Calculated properties

The (110) surface plane of RhNi4 in I4/m (11.9 Å film) was studied in HSE06 (remark: doubtful: the cells may be in different spin or electronic states, so their differences needn't come from the stated change), where its DOS near EF (about ±0.2 eV) equals 0.259 states/eV per atom, its spin polarisation in the vicinity of the Fermi level equals -12.86 % and its maximum local spin moment equals 1.133 μ_B.

A neutral cadmium-on-zinc antisite (CdZn) (site 2 of 2) in Mg3CdZn2S6 in Cm (36-atom cell) was studied in HSE06, where its calculated largest energy gap near the Fermi level equals 3.324 eV and its calculated ε(lowest unoccupied) − ε(highest occupied) equals 3.324 eV.

Within PBEsol, the (100) surface plane of VZnGa2 in I-4m2 (3.6 Å film) (remark: doubtful: the cells may be in different spin or electronic states, so their differences needn't come from the stated change) is found to have a DOS near EF (about ±0.2 eV) of 1.234 states/eV per atom.

Within TASK, a 2D sheet of ZrSSe in Pmn21 (2 layers) is found to have an electron affinity χ of 4.86 eV.